Computed values

## Al in Fm$\bar{3}$m, Ir on Al's site at the intrinsic stacking fault on (111)
r2SCAN (VASP) results
remark: this method missed its lab check; a relaxation didn't converge; the reference site may not be converged
change in the fault energy per 1% of sites (estimated for a dilute random solution): 7.1 mJ/m²

## Cu in Fm$\bar{3}$m, Be on Cu's site at the extrinsic stacking fault on (111)
DFT-r2SCAN results
remark: this method missed its lab check
change in the fault energy per 1% of sites (estimated for a dilute random solution): -3.0 mJ/m²

## Ru in Fm$\bar{3}$m, Ta on Ru's site at the coherent twin boundary on (111)
DFT-r2SCAN results
remark: this method missed its lab check
change in the fault energy per 1% of sites (estimated for a dilute random solution): -5.3 mJ/m²